Computed values

At the GGA-PBEsol level, polar orthorhombic (Pca21) ZrO2 with C on 1.56% of the anion sites and compensating vacancies on 1.56% of the O sites (stress-free, Zr32CO62 cell, uniform polarization reversal through the tetragonal structure) (remark: the same calculation in r2SCAN+rVV10 missed its lab check; real films switch at far lower fields) shows an intrinsic coercive field from the path's steepest slope (forward) of 5.8 MV/cm and an intrinsic coercive field from the path's steepest slope (backward) of 5.8 MV/cm.
According to harmonic transition-state theory on RPBE//rev-vdW-DF2, the reaction CO* → C* + O* on Mo(110) precovered with 8.9 Cl per nm² (1.12 nm² cell) (remark: the barrier may be too high, as the path starts above the reactants' lowest state) has a log10 of the forward rate constant in s⁻¹ (200 °C) of -4.2, a log10 of the forward rate constant in s⁻¹ (300 °C) of -1.4 and a log10 of the forward rate constant in s⁻¹ (400 °C) of 0.7.
According to rev-vdW-DF2//r2SCAN+rVV10, the reaction O-Mn(iPr-amd)* + H2O + H2O → O-Mn(OH)* + HiPr-amd + H2O (co-reactant's ligand exchange; following O-H* + Mn(iPr-amd)2 → O-Mn(iPr-amd)* + HiPr-amd; the grafted Mn is bonded to one O and one OH of the surface; iPr-amd = N,N'-diisopropylacetamidinato) on α-cristobalite SiO2(101) with 4.9 single Si-OH groups per nm² (slab model with a 1.63 nm² lateral cell) (remark: not checked against measurements) has a co-adsorption energy of both molecules before reaction (negative if bound) of -1.14 eV, a reaction energy (from the separated reactants to the separated products) of 0.59 eV, a reaction energy (from the separated reactants to the separated products, at the best site found) of 0.42 eV, a reaction energy (from the separated reactants to the adsorbed products, before desorption) of -1.33 eV and a desorption energy of both gaseous products of 1.92 eV.
At the rev-vdW-DF2 level, the reaction Ru(cymene)(chd)* → Ru(cymene)* + chd* on Ru(0001) precovered with 7.5 O per nm² (1.59 nm² cell, chd: 1,3-cyclohexadiene, cymene: p-cymene) (remark: this method missed its lab check on clean surfaces' barriers; the path may rise further; only an estimate, as no saddle converged) shows an energy of the transition state relative to the gas-phase reactant of -0.31 eV.